Calculated properties

MoPt2Cu in P4/mmm, Re substituting for Mo, 1 in 8 / rVV10 / density of electronic states g(E) within roughly 0.4 eV on either side of the Fermi level 0.578 states/eV per atom
AlB2-type zirconium boride / LDA (VWN) / density of electronic states g(E) within roughly 0.4 eV on either side of the Fermi level 0.105 states/eV per atom
C49 titanium disilicide in No. 63 / vdW-DF3-opt1 / density of electronic states g(E) within roughly 0.4 eV on either side of the Fermi level 0.291 states/eV per atom
G-phase Al<sub>16</sub>Co<sub>7</sub>Ti<sub>6</sub>, cobalt-site rhodium (RhCo) (site 1 of 2), 1-in-7 replacement / optB88-vdW / density of electronic states g(E) within roughly 0.4 eV on either side of the Fermi level 0.722 states/eV per atom